According to PBE, H3ISr2 [P-3m1] (uniaxial strain ∥ [1-100]: -2%) has a hole mass (harmonic mean over directions) of 0.331 m_e, an energy relative to the unstrained cell of 1.312 meV/atom and a uniaxial stress, positive in tension of -1.013 GPa.
At the GLLB-SC level, BST50 (BaSrTi2O6) [I4mm] (+4.5% strain along [100], no Poisson relaxation) (remark: doubtful) shows a hole mass (harmonic mean over directions) of 1.327 m_e.
According to r2SCAN, SnGeSi2O8 [Pm] has a hole mass (harmonic mean over directions) of 1.388 m_e.
At the PBE level, CO6Si2 [C2] shows a hole mass (harmonic mean over directions) of 2.736 m_e.
At the r2SCAN level, SnSi3O8 [Fmm2] (on the lattice of GeSi3O8) (remark: doubtful) shows a hole mass (harmonic mean over directions) of 2.101 m_e.
At the PBE level, In2AlSb3 [Imm2] (remark: doubtful: the gap is so narrow that the bands may be inverted) shows a hole mass (harmonic mean over directions) of 0.052 m_e.
At the PBE+D3(BJ) level, Cd5HgS5Se [P3m1] (at 0.5 GPa) shows a hole mass (harmonic mean over directions) of 0.263 m_e.
At the PBE+D3(BJ) level, cinnabar (mercuric sulfide) (biaxially strained by -2.25% in the (10-10) plane) shows a hole mass (harmonic mean over directions) of 0.827 m_e, an energy relative to the unstrained cell of 3.957 meV/atom and a mean in-plane stress, positive in tension of -1.200 GPa.
According to PBE, an isolated sheet of platinum(IV) sulfide (PtS2) (strained +4% along both in-plane axes) has a hole mass (harmonic mean over directions) of 0.811 m_e, an energy relative to the unstrained cell of 37.09 meV/atom and a mean in-plane stress, positive in tension of 3.899 N/m.
According to PBE, As3Ga4P [P-43m] has a hole mass (harmonic mean over directions) of 0.080 m_e.
At the LDA+U level, Ba2O6SnTi [P4/mmm] (uniaxial strain ∥ [001]: +1.2%) (remark: doubtful) shows a hole mass (harmonic mean over directions) of 1.422 m_e.
According to PBEsol, HfO6Sr2Zr [Fm-3m] (remark: doubtful) has a hole mass (harmonic mean over directions) of 1.237 m_e.
At the LDA level, pyrargyrite (silver thioantimonite) (remark: doubtful: the gap is so narrow that the bands may be inverted) shows a hole mass (harmonic mean over directions) of 0.405 m_e.
According to PBEsol, disodium oxide (Na2O) [Fm-3m] (sheared by +1.5% between the [001] and [110] axes) (remark: doubtful) has a hole mass (harmonic mean over directions) of 1.421 m_e.
At the PBE level, O6PbSc2Ti [P4/mmm] (lattice fixed to that of Sc2PbHfO6) (remark: doubtful) shows a hole mass (harmonic mean over directions) of 0.975 m_e.
According to PBE, hexagonal tungsten(VI) oxide [P6/mmm] (uniaxial strain ∥ [11-20]: +1%) (remark: doubtful) has a hole mass (harmonic mean over directions) of 1.929 m_e.
According to PBEsol, GeSi4 [R3m] (sheared by +1.12% between the [11-20] and [1-100] axes) has a hole mass (harmonic mean over directions) of 0.195 m_e, an energy relative to the unstrained cell of 0.512 meV/atom and a shear stress of 0.712 GPa.
At the PBE level, Hf3Zr2S10 [C2/m] (+2% uniaxial strain along [010]) shows a hole mass (harmonic mean over directions) of 0.686 m_e.
At the r2SCAN level, Ge2N4Si [Pm] (remark: doubtful) shows a hole mass (harmonic mean over directions) of 6.239 m_e.
At the LDA level, quartz (silicon dioxide) [P3221] (biaxially strained by -1% in the (0001) plane) (remark: doubtful) shows a hole mass (harmonic mean over directions) of 3.230 m_e.
At the PBE level, Sr2HfSnO6 [P4/m] (-0.8% uniaxial strain along [100]) shows a hole mass (harmonic mean over directions) of 1.186 m_e, an energy relative to the unstrained cell of 0.601 meV/atom and a uniaxial stress, positive in tension of -1.601 GPa.
At the WC level, HfO5W [Pmc21] shows a hole mass (harmonic mean over directions) of 2.522 m_e.
At the PBE level, ScGaAlN3 [I4mm] shows a hole mass (harmonic mean over directions) of 0.323 m_e, a shear modulus (Hill average) of 143.1 GPa, a Young's modulus (Hill average) of 348.5 GPa, an elastic constant C11 of 418.1 GPa and an elastic constant C12 of 37.59 GPa.
At the LDA level, NaScF4 [P-6] (+2% biaxial strain in the (11-20) plane, other dimensions held) (remark: doubtful) shows a hole mass (harmonic mean over directions) of 6.096 m_e.